DFT results

compound, space group, case, method, remark, result
Ta3Nb2VN6, P31m, -, TPSS, -, N(E) within ~0.4 eV of EF 0.157 states/eV per atom
gold, Fm-3m, "substitutional silver atom, site fraction 1/27", r2SCAN+D4, doubtful, N(E) within ~0.4 eV of EF 0.327 states/eV per atom
TaNbW2S8, -, isolated sheet, revPBE, -, N(E) within ~0.4 eV of EF 0.418 states/eV per atom; mixing energy relative to isostructural NbWS4 and TaWS4 sheets -0.464 meV per atom
AgAl6, C2/m, "lead at the aluminum position (next to 2 Ag and 10 Al), x_Pb = 16.7%", TPSS, -, N(E) within ~0.4 eV of EF 0.393 states/eV per atom
TaMo2ReS4Te4, Pm, -, r2SCAN+rVV10, -, N(E) within ~0.4 eV of EF 0.297 states/eV per atom
HfSnSe4, -, isolated sheet, PBEsol, -, N(E) within ~0.4 eV of EF 0.213 states/eV per atom
palladium silicide, Pnma, -, PBE, -, N(E) within ~0.4 eV of EF 0.198 states/eV per atom
InGaTe2, R-3m, "Ni substituting for In, 1 in 7", optB88-vdW, -, N(E) within ~0.4 eV of EF 0.329 states/eV per atom
TiMo7N8, P3m1, "neutral antisite titanium on the molybdenum sublattice (site 1 of 3), 32-atom host supercell", r2SCAN, -, N(E) within ~0.4 eV of EF 0.431 states/eV per atom
TaNbN, P31m, -, TPSS, -, N(E) within ~0.4 eV of EF 0.400 states/eV per atom
strontium digallide, P6/mmm, -, PBE, -, N(E) within ~0.4 eV of EF 0.450 states/eV per atom
GaAl7, Cmmm, "neutral Al vacancy (next to 11 Al and 1 Ga), 32-atom cell", PBEsol, -, N(E) within ~0.4 eV of EF 0.407 states/eV per atom
Hf3ScN4, Pm-3m, -, PBEsol, doubtful, N(E) within ~0.4 eV of EF 0.258 states/eV per atom
Ti3CN2, P-3m1, "Sn substituting for Ti (next to 3 C and 3 N), 1 in 12", TPSS, -, N(E) within ~0.4 eV of EF 0.360 states/eV per atom
PtTe, R-3m, "gold at the platinum position, site fraction 1/14", PBE+D3(BJ), -, N(E) within ~0.4 eV of EF 0.449 states/eV per atom
AuCu3Sn4, Cmce, -, LAK, doubtful, N(E) within ~0.4 eV of EF 0.287 states/eV per atom
Nb2WMo2, Fmm2, -, PW91, -, N(E) within ~0.4 eV of EF 0.637 states/eV per atom
Ti3Co3Ge2Si, P3, -, AM05, -, N(E) within ~0.4 eV of EF 0.743 states/eV per atom
GeSi4C, P3m1, "neutral Si vacancy (site 3 of 4), 24-atom cell", r2SCAN+rVV10, -, N(E) within ~0.4 eV of EF 0.174 states/eV per atom
fluorite-type LuH2, Fm-3m, -, r2SCAN+D3(BJ), -, N(E) within ~0.4 eV of EF 0.180 states/eV per atom
NbW2CN2, P-6m2, -, PBEsol, doubtful, N(E) within ~0.4 eV of EF 0.271 states/eV per atom
cubic Laves phase HfV2, -, "neutral antisite hafnium on the vanadium sublattice, 24-atom host supercell", PBEsol, -, N(E) within ~0.4 eV of EF 1.756 states/eV per atom
Hf3ZrN4, I4/mmm, "carbon at the nitrogen position (next to 5 Hf and 1 Zr), x_C = 6.25%", PBE, -, N(E) within ~0.4 eV of EF 0.296 states/eV per atom
zirconium trialuminide, C2/m, "tantalum at the zirconium position, site fraction 1/8", PBEsol, -, N(E) within ~0.4 eV of EF 0.278 states/eV per atom